Computed values

## Cu (100), bare, reaction [C6H5N]H* + Hf(NMe2)4 → [C6H5N]Hf(NMe2)3* + HNMe2 (Hf(NMe2)4 = tetrakis(dimethylamido)hafnium) at a full inhibitor layer of aniline (bound by aniline → C6H6N* + ½ H2; 3.9 per nm²), less one molecule per cell,, 1.01 nm² cell
r2SCAN+rVV10 results
reacting H-N distance at the transition state (shorter of two): 1.25 Å
reacting H-N distance at the transition state (longer of two): 1.38 Å
reacting Hf-N distance at the transition state (shorter of two): 2.27 Å
reacting Hf-N distance at the transition state (longer of two): 2.27 Å